With HSE06+D3, we obtain for WSbAsSe2 in Pca21 a calculated least direct gap of 1.23 eV, a calculated band gap with spin-orbit coupling of 0.93 eV, a density of 8.21 g/cm³ and an energy above competing phases of 66 meV/atom.
With DFT (r2SCAN), we obtain for BaPdPtIn2 in P4/nmm an energy of formation of -0.8 eV/atom.
With DFT (r2SCAN), we obtain for Ni2CuZn2Bi intermetallic in P4/nmm a volume of 16 Å³/atom.
Calculations on the (001) surface of LiAl2TaW2N6 in C2221 with DFT (r2SCAN) (remark: may be polar) yield a surface energy of 2.7 J/m2.
Calculations on nickel platinum boride (Ni3Pt7B) in Cmcm with DFT (r2SCAN) yield an energy of formation of -0.1 eV/atom.
Calculations on ZnP2 in Pna21 with a search for surface states (r2SCAN) yield a calculated part of the gap that surface states fill of 0.00 eV, a calculated reach of filled surface states into the gap of 0.00 eV and a calculated reach of empty surface states into the gap of 0.00 eV.
With hybrid DFT (HSE06), we obtain for CdSnGeO5 in C2/c a calculated band gap of 3.5 eV.
Calculations on sodium holmium oxide (NaHoO2) in R-3m with DFT (r2SCAN) yield a shear modulus of 61 GPa and a Young's modulus of 151 GPa.
With r2SCAN+U ΔSCF, scaled to measurement, we obtain for RbBa2Sr2Ca2H5S4 in C2/m an estimated energy of Ce³⁺'s lowest 4f-5d absorption of 2.34 eV.
Calculations on In2Te2S in Imm2 with r2SCAN+rVV10 yield an energy of formation of -0.5 eV/atom.
With hybrid DFT (HSE06), we obtain for aluminum fluoride (Al3F11) in C2/m a calculated band gap of 6.9 eV.
Calculations on La4AsN3 in Pmmn with DFT (r2SCAN) yield an energy of formation of -1.5 eV/atom.
With optB86b-vdW, we obtain for MgIrSn2 intermetallic in Cmcm a density of 9.18 g/cm³, an energy above competing phases of -11 meV/atom and a states at Fermi level of 0.30 per eV per atom.
Calculations on In2SCl4 in P-1 with r2SCAN+rVV10 yield a shear modulus of 11 GPa and a Young's modulus of 29 GPa.
Calculations on rhodium vanadium nitride (RhV26N27) in P-6m2 with DFT (r2SCAN) (remark: the magnetic order is undecided) yield a net moment of 0.0 μB/atom.
With hybrid DFT (HSE06), we obtain for magnesium gallium iodide (MgGaI3) in Pnma a calculated band gap of 3.4 eV.